Computed values

CuAu-ordered Ga2SbAs, (100) surface, GaAs-terminated, with GaSb beneath, from the bulk band edges; HSE06 hybrid DFT; electron affinity 4.21 eV
Sc2O3, Fe migration by the interstitial mechanism, bixbyite, charge +1, unpaired electrons: 3; RPA+ on HSE06's orbitals (remark: this method missed its lab check); migration barrier (in all three dimensions) 1.33 eV
hafnon (HfSiO4), P–Ti defect pair (P_Si–Ti_Hf); HSE06 hybrid DFT; metastable transition level above valence band (-3/-4) 7.09 eV; metastable transition level below conduction band (-3/-4) 0.15 eV
Au3ScO6 (P-1), Mg on Sc's site; r2SCAN with HSE06 band edges (remark: further charges may be stable); unpaired electrons (charge 0) 1; unpaired electrons (charge -1) 0.00
Mg2V3O8 (C2/m), (100) surface, Mg-terminated, with 2 O beneath, from the bulk band edges; r2SCAN+U; ionization energy 4.24 eV
RhSbAs (P21/c), Rh vacancy defect (Vac_Rh), under the most favorable growth conditions for the defect; r2SCAN with HSE06 band edges (remark: further charges may be stable); formation energy with Fermi level at valence band top (charge +1) 2.81 eV; formation energy with Fermi level at valence band top (charge 0) 2.79 eV; formation energy with Fermi level at valence band top (charge -1) 3.22 eV; formation energy with Fermi level at valence band top (charge -3) 4.51 eV
Ga2Se5 (C2/m), (10-1) surface, terminated by a half layer of Se, with Se and Se beneath; r2SCAN+rVV10; outer atoms move out from slab middle (Se) -0.43 Å
Y2FeAl4Ge2 (I4/mmm), (101) surface, ending in Al over Ge; r2SCAN meta-GGA; moment within spheres of topmost atoms (Fe) 1.88 μB
Mg2Te3O8 (C2/c), (100) surface, ending in O over Te, from the bulk band edges; r2SCAN meta-GGA; electron affinity 2.26 eV
TaWO4 (Cmmm), (111) surface, terminated by 2 O, with TaW beneath; r2SCAN+U; surface energy 1.56 J/m2
La3SiN4F (Pnma), (010) surface, La-terminated, with N beneath, from the bulk band edges; HSE06 hybrid DFT; ionization energy 2.73 eV
monoclinic HfO2 (P21/c), Ti–F defect pair (Ti_Hf–F_i); HSE06 hybrid DFT (remark: Ti_Hf–F_i can rearrange into a lower defect; shallow levels aren't counted); lowest stable charge -3 e
RbCu2VS4 (Ama2), S vacancy defect (Va_S), 4b position, fractional coordinates 0.25, 0.3, 0.51, optimal growth conditions for forming the defect; r2SCAN with HSE06 band edges (remark: further charges may be stable); formation energy with Fermi level at valence band top (charge +1) 0.88 eV; formation energy with Fermi level at valence band top (charge 0) 2.05 eV
Ba2SnS4 (P21/c), (110) surface, ending in Ba over S, from the bulk band edges; r2SCAN+rVV10; electron affinity 2.09 eV
Cu2ZnSnS4 (I-4), (110) surface, CuSnS2-terminated, with S beneath, from the bulk band edges; HSE06 hybrid DFT; electron affinity 4.29 eV
ZB GaAs, native As interstitial (As_i), under the most favorable growth conditions for the defect; r2SCAN with HSE06 band edges; formation energy with Fermi level at valence band top (charge +3) 3.54 eV; formation energy with Fermi level at valence band top (charge +2) 3.47 eV; formation energy with Fermi level at valence band top (charge +1) 3.49 eV; formation energy with Fermi level at valence band top (charge 0) 3.82 eV; formation energy with Fermi level at valence band top (charge -1) 4.84 eV; formation energy with Fermi level at valence band top (charge -2) 6.74 eV
Ti3SiN (Cmcm), neutral Ti vacancy defect (Vac_Ti), Wyckoff position 4c at (0, 0.05, 0.25), Ti-rich limit; r2SCAN meta-GGA; defect formation energy 3.57 eV
Zn3V2O8 (Cmce); r2SCAN meta-GGA; volume 11.1 Å³/atom
CeOs4B4 (P42/n), (100) surface, B-terminated, with B and Os beneath; r2SCAN meta-GGA; moment within spheres of topmost atoms (Ce) 0.83 μB
BaIn2(P2O7)2 (C2/c), (010) surface, terminated by a half layer of O, with a half layer of Ba, 2 P, a half layer of O and 2 O beneath; r2SCAN meta-GGA; surface energy 0.71 J/m2
Nb4Ni2N (Fd-3m), dilute Mn impurity; r2SCAN meta-GGA (remark: it replaces Ni); heat of solution at saturation -0.03 eV; change of volume 2.7 Å³ per solute atom; solute moment 3.2 μB
GaAlN2 (I-42d), Ga vacancy, in the growth that favours it most; r2SCAN with HSE06 band edges; formation energy with Fermi level in mid gap 7.30 eV
cubic Y2O3, Zr–Zr defect pair (Zr_Y–Zr_Y); r2SCAN meta-GGA; transition level above valence band (+2/0) 4.07 eV; transition level above valence band (0/-1) 4.63 eV; transition level above valence band (-1/-2) 4.82 eV
Tl3SbS4 (P-1), (010) surface, ending in Tl over S; r2SCAN+rVV10; surface energy 0.26 J/m2